Computed values

DFT (PBEsol) run on tetragonal CoFe₆Ge in #123 finished: density of states N(E) averaged over approximately EF ± 0.4 eV = 0.862 states/eV per atom, spin polarization ratio near the Fermi energy = -18.81 %, maximum local spin moment = 2.409 μ_B
DFT (PBEsol) run on orthorhombic AlGaMn in #38, Sn-for-Al substitution (site 1 of 2), substitution level 1/12 finished: density of states N(E) averaged over approximately EF ± 0.4 eV = 0.545 states/eV per atom, spin polarization ratio near the Fermi energy = -0.77 %, net spin magnetic moment per cell = 14.46 μ_B, maximum local spin moment = 1.405 μ_B
r2SCAN meta-GGA run on hexagonal Rh₃W in #194, Ta-for-W substitution, substitution level 1/6 finished: density of states N(E) averaged over approximately EF ± 0.4 eV = 0.658 states/eV per atom
DFT (PBEsol) run on CaLaSe2 in I41/amd, P substituting for Se, 1 in 16 finished: density of states N(E) averaged over approximately EF ± 0.4 eV = 0.371 states/eV per atom
rMS-RPBEl run on rhombohedral Sn₄AuCo₂ in #166, Cu-for-Co substitution, substitution level 1/8 finished: density of states N(E) averaged over approximately EF ± 0.4 eV = 0.496 states/eV per atom
HSE06 hybrid DFT run on monoclinic Cu₂GeTe₃ in #8, Nb-for-Ge substitution, substitution level 1/5 finished: density of states N(E) averaged over approximately EF ± 0.4 eV = 0.177 states/eV per atom
DFT (PBEsol) run on rhombohedral IrRuMo₃W₃ in #146, neutral Ru antisite on the Ir site, 32 atoms/cell finished: density of states N(E) averaged over approximately EF ± 0.4 eV = 0.997 states/eV per atom
WC run on orthorhombic V₃CaSb₄ in #69, W-for-vanadium substitution (site 1 of 2), substitution level 1/12 finished: density of states N(E) averaged over approximately EF ± 0.4 eV = 0.816 states/eV per atom